Calculated properties

r²SCAN run on B2 AlOs finished: Os 5d orbital occupancy per atom = 7.3, centre of gravity of the occupied Os 5d states with respect to the Fermi energy = -2.47 eV, Al 3p orbital occupancy per atom = 2.1, centre of gravity of the occupied Al 3p states with respect to the Fermi energy = -4.26 eV
r2SCAN shifted to the HSE06 gap run on WAcO₄Br (C2/m, No. 12) finished: refractive index at 589 nm for light polarized along b = 1.83, RI at 589 nm (close to the ab-plane normal) = 1.91, 589 nm refractive index along an indicatrix axis inclined at 5° to a = 1.94
r2SCAN+rVV10 run on C₈H₉ClO₂ (Pnma, No. 62) finished: Cl 3p orbital occupancy per atom = 5.1, normalized first moment of the occupied Cl 3p projected density of states about the VBM = -3.68 eV
r2SCAN+rVV10 run on YNa₂CsCl₆ (R3, No. 146) finished: electron mass m* in the basal (ab) plane = 17 m0, m_e* along c = 5.0 m0